Calculated properties

Q: What does r2SCAN with spin–orbit coupling give for Na2Ga2Te3S (C2)?
A: The r2SCAN E_g w/ SOC is 2.16 eV.

Q: What does r2SCAN+rVV10 give for WMoSe4 (P-6m2)?
A: The density-of-states mass of conduction electrons is 2.0 m₀, the N_c at 300 K is 6.9e+19 cm^-3, the energy offset of the second conduction band from the first is 0.31 eV, the hole mass is 0.92 m₀, the hole DOS effective mass is 0.91 m₀ and the N_V (300 K) is 2.2e+19 cm^-3.